Calculated properties

CO* dissociation to C* and O* on Rh(211) at a precoverage of 9.4 CO nm⁻² (cell cross-section 1.07 nm^2) was studied in RPBE//rev-vdW-DF2 (remark: not checked against measurements), where its reaction energy with each species adsorbed separately equals 1.27 eV.
Within optB88-vdW//rev-vdW-DF2, the loss of one O atom from adsorbed CCCHCHO to the Ir(100) surface, leaving CHCHCC* and O* (remark: not checked against measurements) is found to have a reaction energy with each species adsorbed separately of -0.25 eV.